First-principles data

According to r²SCAN+rVV10 on rescaled r²SCAN geometries, H trapped at a vacancy of N in Ta4N3 [I4/mmm] (the lowest of the inequivalent N sites) (remark: not checked against measurements; a site further from the vacancy may bind it more) has a common logarithm of the vacancy content per matrix atom that puts half of the H in H–vacancy complexes at 100 °C of -1.0, a common logarithm of the vacancy content per matrix atom that puts half of the H in H–vacancy complexes at 400 °C of -0.8 and a common logarithm of the vacancy content per matrix atom that puts half of the H in H–vacancy complexes at 800 °C of -0.6.